DFT results

Hf₂ZnN, thin (112̄0)-oriented layer, thickness t ≈ 10 Å (ordered-cell indices)
functional: HSE06
computed bandgap: 0.00 eV

Ca2IrO4 (space group Cmmm), neutral Ca vacancy, 28-atom cell, from the pure elements
functional: LDA
remark: doubtful: it includes the strain energy of another functional's geometry
formation energy E_f: 6.50 eV

monoclinic Pd₂AuAgSn₄ (space group P2/m), point defect Au_Ag[0], 32-atom supercell
functional: r2SCAN
mean radial displacement of the defect's first coordination shell (positive outward): -0.012 Å
maximum displacement of a host atom from its unrelaxed position: 0.037 Å

hexagonal DyZnAl (space group P6̄2m)
functional: PBEsol
unit cell dimension a: 6.998 Å
lattice parameter c: 4.181 Å
density: 7.160 g/cm^3
mean nearest-neighbour distance: 2.773 Å
mean Dy–neighbor distance (15 nearest neighbors): 3.256 Å

monoclinic tritin tetraoxide (space group P2₁/c), point defect Si_Sn (3-fold site), substitution level 1/12
functional: r2SCAN
remark: doubtful: it includes the strain energy of another functional's geometry
ΔE_sub: -0.58 eV

monoclinic Cs₂AgCl₇ (space group C2/m), point defect V_Cl[0] (4-fold site), 30-atom supercell
functional: HSEsol
remark: doubtful: the run may have ended in a false, metastable or unconverged electronic or spin state
computed max. energy gap near EF: 1.216 eV
computed highest occupied to lowest unoccupied eigenvalue gap: 0.000 eV
largest local spin magnetic moment μ_spin: 0.185 μB

rhombohedral Ga₄Al₂PSb₅ (space group R3)
functional: r2SCAN
formation energy: -0.24 eV atom⁻¹

ilmenite-type zinc metasilicate (space group R3̄), point defect Pt_Zn, x_Pt = 7.14%
functional: r2SCAN+rVV10
computed max. energy gap near EF: 1.923 eV
computed highest occupied to lowest unoccupied eigenvalue gap: 1.923 eV

rhombohedral RuTlF₆ (space group R3̄m)
functional: HISS
largest local spin magnetic moment μ_spin: 1.978 μB

hexagonal Zr₃In (space group P6₃/mmc), (0001) facet, 10.3 Å thin film
functional: LDA
work function: 4.35 eV

AgCu3Al12 (space group Fmmm), Fe substituting for Cu (next to 4 Ag and 8 Al), 1 in 6
functional: PBEsol
DOS near EF (about ±0.4 eV): 0.348 states/eV per atom

InBiO₂, thin (101̄0)-oriented layer, about 9 Å thick, orientation given in the ordered crystal's axes, with gold in place of the outermost bismuth
functional: PBEsol
mean nearest-neighbour distance: 2.179 Å
distance between the outermost atomic planes: 7.114 Å
shortest interatomic distance between a substituted site and the remainder of the film: 2.038 Å